Simulation summary

- dissociative electron ionisation of an isolated Al(SiH3)Cl molecule giving neutral Al(SiH3), Cl⁺ and 2 outgoing electrons: ωB97M-V//ωB97X-D3(BJ) (remark: not checked against measurements) thermochemical threshold at 0 K 16.69 eV
- gas-phase dissociative ionization e⁻ + Co(CO)2(NO)(CNMe) → Co(CO)2(CNMe)⁺ + NO + 2 e⁻, CNMe: methyl isocyanide: r2SCAN-D4//ωB97X-D3(BJ) (remark: not checked against measurements) thermochemical threshold at 0 K 9.28 eV
- Cl-atom loss on electron ionization of gaseous AlCl(PH3) (products: Al(PH3)⁺ + Cl + 2 e⁻): r2SCAN-D4//ωB97X-D3(BJ) (remark: not checked against measurements) thermochemical threshold at 0 K 10.48 eV
- gas-phase dissociative electron attachment e⁻ + Mo(acac) → Mo⁻ + acac, acac: acetylacetonato: r2SCAN-D4//ωB97X-D3(BJ) (remark: not checked against measurements; a ground state's spin is unsure) thermochemical threshold at 0 K 2.73 eV
- gas-phase dissociative electron attachment e⁻ + ZnMe(iPr) → ZnMe⁻ + iPr: CCSD(T)//ωB97X-D3(BJ) (remark: not checked against measurements) thermochemical threshold at 0 K 1.99 eV
- dissociative electron attachment to gas-phase O2CH yielding HCO⁻ + O, parent molecule: the neutral radical of the formato ligand: CCSD(T)//ωB97X-D3(BJ) (remark: not checked against measurements) thermochemical threshold at 0 K 3.81 eV
- dissociative (e,2e) ionization of gas-phase InH(NH2)2 to NH2⁺ and neutral InH(NH2): PBE0-D3(BJ)//ωB97X-D3(BJ) (remark: not checked against measurements) thermochemical threshold at 0 K 14.13 eV
- gas-phase dissociative ionization e⁻ + NsBu2 → CH3CH2CHNCH(CH3)CH2CH3 + CH3⁺ + 2 e⁻, parent molecule: di-sec-butylaminyl radical: PBE0-D3(BJ)//ωB97X-D3(BJ) (remark: not checked against measurements) thermochemical threshold at 0 K 10.91 eV
- the gas-phase dissociative electron attachment e⁻ + Fe(CO)4(PH3) → Fe(CO)3(PH3)⁻ + CO: B2GP-PLYP-D3(BJ)//ωB97X-D3(BJ) (remark: not checked against measurements; spin-contaminated) thermochemical threshold at 0 K 0.23 eV
- electron-attachment-induced OH loss from gas-phase SiF(OH)3 giving SiF(OH)2⁻: CCSD(T)//ωB97X-D3(BJ) (remark: not checked against measurements) thermochemical threshold at 0 K 4.29 eV
- gas-phase ion-pair formation e⁻ + GeCl2(NHMe2) → GeCl(NHMe2)⁺ + Cl⁻ + e⁻: B2GP-PLYP-D3(BJ)//ωB97X-D3(BJ) (remark: not checked against measurements) thermochemical threshold at 0 K 6.64 eV
- gas-phase dissociative electron attachment e⁻ + SeMe(SiH3) → SeMe + SiH3⁻: PBE0-D3(BJ)//ωB97X-D3(BJ) (remark: not checked against measurements) thermochemical threshold at 0 K 1.75 eV
- the gas-phase dissociative ionization e⁻ + Mo(EtCp)(CO)2(NO) → Mo(CO)2(NO)⁺ + EtCp + 2 e⁻: ωB97M-V//ωB97X-D3(BJ) (remark: not checked against measurements) thermochemical threshold at 0 K 11.69 eV
- gas-phase dissociative electron attachment e⁻ + SiPhCl3 → SiPhCl2 + Cl⁻: r2SCAN-D4//ωB97X-D3(BJ) (remark: not checked against measurements) thermochemical threshold at 0 K 1.03 eV
- gas-phase dissociative electron attachment e⁻ + AlMe2F → AlMe2 + F⁻: PBE0-D3(BJ)//ωB97X-D3(BJ) (remark: not checked against measurements) thermochemical threshold at 0 K 3.44 eV
- the gas-phase ion-pair formation e⁻ + Cu(OtBu) → Cu⁻ + OtBu⁺ (rearranged) + e⁻: r2SCAN-D4//ωB97X-D3(BJ) (remark: not checked against measurements) thermochemical threshold at 0 K 7.34 eV